Crystal & Case & Method & Remark & Bader charge of the reacting Ir atom at the transition state [e] & Bader charge of the reacting C atom at the transition state [e] & Bader charge of the reacting H atom at the transition state [e] \\
\hline
bare Ir(111) surface & reaction Ru(tmm)(CO)3 → C7H5O3Ru* + H* (by C-H scission; Ru(tmm)(CO)3 = tricarbonyl(trimethylenemethane)ruthenium) at a full inhibitor layer of aniline (bound by aniline → aniline*; 1.3 per nm²), 1.59 nm² supercell & r2SCAN+rVV10 & other bonds change too & 0.04 & -0.22 & 0.01 \\